Relaxed structures from a DFT study of the aqueous cleavage of the Si-O bond of Si(CH3)2-O in the ring Si(CH3)2O(SiH2O)3 (a cluster model of a low-k organosilicate) by HF with H3O⁺; 3 further explicit waters, its parts already together

They can include metastable forms and fragments. Learned potentials proposed many of the starting structures.

The reactants' complex (2 C, 1 F, 22 H, 8 O and 4 Si atoms, charge +1, singlet), relaxed in B3LYP-D4 in a continuum of water:
37
pbc="F F F"
C 2.719 -1.518 -1.943
Si 0.992 -1.479 -1.288
C -0.126 -2.815 -1.887
O 1.014 -1.512 0.363
Si 1.481 -0.783 1.742
O 1.259 0.857 1.619
Si 1.94 2.166 0.871
O 1.768 2.019 -0.749
Si 0.873 1.509 -2.022
O 0.285 -0.004 -1.695
F -2.425 -0.419 3.308
O -2.389 2.405 0.345
O -1.266 1.591 2.716
O -2.423 -1.711 0.951
O -2.277 0.069 -0.802
H 3.203 -2.47 -1.67
H 3.325 -0.697 -1.526
H 2.725 -1.431 -3.042
H 0.257 -3.801 -1.581
H -0.196 -2.797 -2.987
H -1.139 -2.694 -1.473
H 2.916 -1.04 1.986
H 0.623 -1.25 2.843
H 1.211 3.353 1.352
H 3.383 2.21 1.172
H 1.75 1.468 -3.204
H -0.3 2.384 -2.204
H -1.918 0.456 3.062
H -1.838 3.047 -0.134
H -2.363 0.981 -0.363
H -3.274 2.807 0.39
H -0.357 1.357 2.436
H -1.694 1.951 1.9
H -1.625 -2.264 0.91
H -2.416 -1.3 1.848
H -1.36 0.028 -1.192
H -2.335 -0.675 -0.052

The products' complex (2 C, 1 F, 22 H, 8 O and 4 Si atoms, charge +1, singlet), relaxed in B3LYP-D4 in a continuum of water:
37
pbc="F F F"
C -0.839 1.204 0.999
Si -2.029 0.181 0.041
C -3.522 -0.417 0.936
O -1.237 -1.082 -0.688
Si -1.152 -2.73 -0.56
O -0.693 -3.13 0.956
Si 0.349 -2.863 2.194
O 1.818 -2.471 1.601
Si 3.027 -1.469 1.136
O 2.461 -0.169 0.305
F -2.532 1.097 -1.225
O 2.56 2.555 0.225
O 1.076 -0.17 -2.017
O -1.065 3.45 -1.877
O 1.288 2.429 -1.985
H -0.407 0.614 1.822
H -0.018 1.55 0.355
H -1.344 2.083 1.429
H -4.187 -0.985 0.265
H -4.086 0.433 1.352
H -3.226 -1.073 1.771
H -0.141 -3.169 -1.539
H -2.479 -3.322 -0.802
H -0.173 -1.752 3.017
H 0.466 -4.116 2.961
H 3.942 -2.272 0.298
H 3.699 -0.915 2.328
H 2.049 2.955 0.946
H 2.017 -0.276 -0.574
H 2.581 1.586 0.423
H 1.771 2.564 -1.08
H 0.204 -0.511 -1.725
H 1.324 -0.675 -2.808
H -1.327 3.868 -2.713
H -1.696 2.718 -1.744
H 1.168 1.429 -2.081
H 0.353 2.852 -1.94
